As2Te2Se in P2_1/c, temperature: 600, bands: hse06, carriers: electrons, doping: 19 by AMSET without the carriers' screening of phonons (r²SCAN's bands fitted to HSE06's, with spin-orbit coupling) → AMSET-predicted Seebeck coefficient α at 600 K for 10¹⁹ cm⁻³ electron doping -344 uV/K, peak n-type thermoelectric power factor S²σ at 600 K from AMSET 11.0 μW/(cm K²), maximum n-type power factor along the best axis at 600 K (AMSET) 31.9 μW/(cm K²), ratio of the maximum n-type power factor along the best axis to the worst-axis power factor at the same carrier concentration (AMSET, 600 K) 17.7, maximum n-type thermoelectric figure of merit at 600 K for an assumed κL 0.49
LiNi3Zn2 in P-3m1, spin-orbit: if heavy by r2SCAN → line resistivity at 8 nm linewidth and 300 K (square cross-section, r2SCAN with any spin-orbit coupling correction) 19.2 uOhm cm
NaTa3Ir3CuSnGeSb2 in R3m, pair: Ge Sn by a learned potential → ML-potential energy change for the most favourable interchange of two atoms (ML-relaxed cells, not DFT-relaxed) -0.05 eV, machine-learned potential energy difference, lowest competing ordering minus the given structure, in cells relaxed by that potential and not by DFT (smallest cells, or any size if clearly below that structure) -5 meV atom⁻¹
Zn3InPTe3 in R3m, (11-20) surface plane by r2SCAN → ionization potential 5.4 eV
RbLuF4 in P2_1/m by r2SCAN → K0 33 GPa
BaRuIrB2 in I-4m2 by r²SCAN, with independent particles → imaginary part of the film's refractive index at 248 nm 1.52, thin-film refractive index (n) at λ = 248 nm 2.38
ScZrPd6 in Fm-3m by r2SCAN → magnetic moment per atom 0.0 μB per atom
Si3Te2O12 in R-3 by r2SCAN → K0 73 GPa
MgHgSn2P4 in I-4 by DD-r²SCANH with spin-orbit coupling → Eg^dir − Eg (DD-r2SCANH) 0.00 eV
Pd4Ag3Hg in Pmmm, (111) surface by r2SCAN → specific surface energy 1.3 J/m²
YScSi2O4N2 in P-1 by r2SCAN → K0 134 GPa
YZrONS in P-3m1, temperature: 300 by HSE06 → phonon thermal conductivity along c at room temperature from Boltzmann transport calculations with the HSE06 hybrid functional 8.02 W/m-K
Be4GeO6 in P3, carriers: electrons by PBEsol, with HSE06's band energies → acoustic phonon contribution to electron resistivity (to the nearest 5%) 15 %, conduction-band density-of-states mass from the HSE06 band structure 0.54 m₀
Ir2Ga3 in P-4c2 by r2SCAN → formation enthalpy -0.4 eV/atom
ZnInAl3As4Se in R3m, temperature: 300 by r2SCAN → c-axis lattice thermal conductivity at room temperature from the Boltzmann transport equation with r2SCAN 9.09 W/m-K
SrSbSe2F in Pca2_1 by r²SCAN+rVV10 → calculated bandgap energy 1.0 eV